compound  method  new W–O bond length in the first product [Å]  first-product Mayer bond order for the newly created W–O bond  Hirshfeld charge of W in the first product [e]  d(H–Br) of the new bond in the second product [Å]  Mayer bond order of the second product's new hydrogen–bromine bond
gas-phase formation of W(OH)4Br and HBr from W(OH)3Br2 and H2O by protonolysis  ωB97X-D3(BJ)  1.89  1.15  0.76  1.42  0.99